When interstitial Be at the 30° Shockley partial in Si (silicon) (Fd$\bar{3}$m) (Burgers vector 1/6⟨112⟩, line along ⟨110⟩, glide plane (111), core structure: glide set, with its core atoms paired along the line, one defect per 15.4 Å of line) is calculated with r²SCAN (remark: this method missed its lab check), the binding energy to the dislocation (positive if they attract, Fermi level at mid-gap, charge 0 at the core and +1 in the bulk) is 0.90 eV, the binding energy to the dislocation (positive if they attract, charge +2) is 0.47 eV, the binding energy to the dislocation (positive if they attract, charge +1) is 0.58 eV and the binding energy to the dislocation (positive if they attract, charge 0) is 1.06 eV. We ran dielectric-dependent r2SCAN hybrid on r2SCAN geometries on N on Si's site at the C core of the 90° Shockley partial in SiC (silicon carbide) (F$\bar{4}$3m) (Burgers vector 1/6⟨112⟩, line along ⟨110⟩, glide plane (111), core structure: glide set, with the double-period reconstruction, one defect per 12.3 Å of line) (remark: the same calculation in r2SCAN missed its lab check in Si) and found that its binding energy to the dislocation (positive if they attract, charge +1) is 3.60 eV.